AlN (F-43m), (110) surface, 6.2 Å film
functional: r2SCAN
surface energy per unit area: 2.52 J/m^2

HfSr2O4 (No. 55), (010) slab, 5.2 Å film
functional: PBE
surface energy per unit area: 1.14 J/m^2

BaSrCl4 (P4/mmm), (101) surface, 12.3 Å film
functional: r2SCAN
remark: doubtful: it includes the strain energy of another functional's geometry
surface energy per unit area: 0.19 J/m^2

rhombohedral CuLaO3, (11-20) slab, 5.5 Å film
functional: LDA
remark: doubtful: it includes the strain energy of another functional's geometry
surface energy per unit area: 1.20 J/m^2

rock-salt sodium bromide (No. 225), (110) slab, 10.5 Å film
functional: r2SCAN
surface energy per unit area: 0.33 J/m^2
measured: NaBr (Fm-3m): surface energy 0.178 J/m² ((001) face, extrapolated to 0 K, cleavage or contact angle)

WMo (Cmmm), (010) surface, 9.0 Å film
functional: EAM (force field)
surface energy per unit area: 2.36 J/m^2

W3V (No. 65), (010) slab, 8.9 Å film
functional: PBEsol
surface energy per unit area: 3.45 J/m^2

CrWSi4 (No. 12), (100) slab, 11.5 Å film
functional: MACE-MPA-0 (machine-learned potential)
surface energy per unit area: 1.74 J/m^2

antifluorite dilithium telluride, (111) slab, 7.4 Å film
functional: PBE
remark: doubtful: it includes the strain energy of another functional's geometry
surface energy per unit area: 0.22 J/m^2

Hg4MgTe5 (No. 119), (100) slab, 6.9 Å film
functional: PET-MAD-S 1.6 (machine-learned potential)
surface energy per unit area: 0.25 J/m^2

GeSiO4 (P-421m), (100) surface, 4.4 Å film
functional: rigid-ion Morse (force field)
surface energy per unit area: 1.19 J/m^2

cinnabar HgTe (P3121), (10-10) surface, 14.9 Å film
functional: SevenNet-l3i5 (machine-learned potential)
surface energy per unit area: 0.09 J/m^2